DFT results

Crystal & Case & Theory & Closest germanium–tungsten distance, charge state 0 [angstrom] & Magnitude of the Ge displacement from its lattice site for defect charge 0 [angstrom] & Closest germanium–tungsten distance, charge state -1 [angstrom] & Magnitude of the Ge displacement from its lattice site for defect charge -1 [angstrom] & Closest germanium–tungsten distance, charge state -2 [angstrom] & Magnitude of the Ge displacement from its lattice site for defect charge -2 [angstrom] \\
\hline
2H-WSe2 & Ge_Se defect & DD-RSH-CAM & 2.47 & 0.22 & 2.53 & 0.02 & 2.61 & 0.17 \\